First-principles data

With r²SCAN+rVV10, we obtain for wurtzite AlN with Mg on 12.5% of the cation sites and Ge on 12.5% of the cation sites (stress-free, one quasi-random Al36Mg6Ge6N48 cell, single domain) (remark: not checked against measurements) a stress-form piezoelectric constant (e33) of 1.41 C m⁻², a stress-form piezoelectric constant (e31) of -0.57 C m⁻², a stress-form piezoelectric constant (e15) of -0.33 C m⁻² and an effective thin-film piezoelectric coefficient e31,f of -0.99 C m⁻².